DFT results

Ti4Co2Ga5 (#10)
functional: r²SCAN
net magnetic moment μ: 0.00 μB/atom

TaNb2WTe8 (#44)
functional: r2SCAN+rVV10
net magnetic moment μ: 0.00 μB/atom

Tl3Zn2PdF9 (#164)
functional: r²SCAN
net magnetic moment μ: 0.00 μB/atom

ordered Ba0.4Ca0.6 (#64)
functional: r²SCAN
net magnetic moment μ: 0.00 μB/atom

CuMg5Ni2O8 (#123)
functional: r2SCAN+U
net magnetic moment μ: 0.00 μB/atom

Hf3CoRhCuAl3 (#174)
functional: r²SCAN
net magnetic moment μ: 0.05 μB/atom

Ti4TaCo5 (#123)
functional: r²SCAN
net magnetic moment μ: 0.55 μB/atom

Ca2NiPt4Ga3 (#115)
functional: r²SCAN
net magnetic moment μ: 0.02 μB/atom

Cs3Ba(PO4)2 (C2/m)
functional: r²SCAN
net magnetic moment μ: 0.07 μB/atom

Cr2GeVSe6 (#146)
functional: r²SCAN
net magnetic moment μ: 0.76 μB/atom

RbAgPdF5 (#74)
functional: r²SCAN
net magnetic moment μ: 0.12 μB/atom

Cr3Pt12In (#123)
functional: r²SCAN
net magnetic moment μ: 0.00 μB/atom

SrCo2Ge2 (I4/mmm)
functional: r²SCAN
net magnetic moment μ: 0.00 μB/atom

CrTiS4 (P2/m)
functional: r2SCAN+rVV10
net magnetic moment μ: 0.37 μB/atom

MgVSiO5 (#1)
functional: r2SCAN+U
net magnetic moment μ: 0.00 μB/atom

La2MgAl2 (#127)
functional: r²SCAN
net magnetic moment μ: 0.18 μB/atom

NiRh2S2 (#72)
functional: r²SCAN
net magnetic moment μ: 0.00 μB/atom

Na3CeSn2S6 (#12)
functional: r²SCAN
net magnetic moment μ: 0.06 μB/atom

CsRbPaO4 (I4mm)
functional: r²SCAN
net magnetic moment μ: 0.00 μB/atom

KAg2UCl8 (#2)
functional: r2SCAN+U
net magnetic moment μ: 0.08 μB/atom

AlMoF6 (Fm-3m)
functional: r2SCAN+U
net magnetic moment μ: 0.00 μB/atom

Cr2Rh3Zn (#47)
functional: r²SCAN
net magnetic moment μ: 0.00 μB/atom

(VO)2(SeO3)2·5H2O (#15)
functional: r2SCAN+U+rVV10
net magnetic moment μ: 0.00 μB/atom

YScIn2 (#65)
functional: r²SCAN
net magnetic moment μ: 0.00 μB/atom

Yb2Fe3Si5 (#128)
functional: r²SCAN
net magnetic moment μ: 0.07 μB/atom

V11W2 (#166)
functional: r²SCAN
net magnetic moment μ: 0.03 μB/atom

Rb2ZnPu3O12 (#166)
functional: r²SCAN
net magnetic moment μ: 0.00 μB/atom

CaLaMnFeO6 (#7)
functional: r2SCAN+U
net magnetic moment μ: 0.80 μB/atom

V4Cr2Ga (#166)
functional: r²SCAN
net magnetic moment μ: 0.00 μB/atom

Co12In4C3 (#123)
functional: r²SCAN
net magnetic moment μ: 0.13 μB/atom

CsBa(O2)2 (#141)
functional: r²SCAN
net magnetic moment μ: 0.17 μB/atom

VNi4Zn (#12)
functional: r²SCAN
net magnetic moment μ: 0.00 μB/atom